crystal, case, theory, remark, "lg(k_f/s⁻¹), ZPE-corrected, at 125 °C", "lg(k_f/s⁻¹), ZPE-corrected, at 400 °C", "log10 k_r (s⁻¹, ZPE-corrected, T = 125 °C)", "log10 k_r (s⁻¹, ZPE-corrected, T = 400 °C)"
Si dangling bond back-bonded to three Si atoms near the Si₂N₂O/Si(001) interface, "1.0 Å into the Si from interface 2, total charge 0, reaction: Si• + HF → Si-F + H", r2SCAN + transition-state theory with a kT/h prefactor, "one path at one site in one model; a route with other bond changes is lower; the released atom ends up bonded, not free; not checked against measurements", 2.0, 6.7, -6.2, 1.8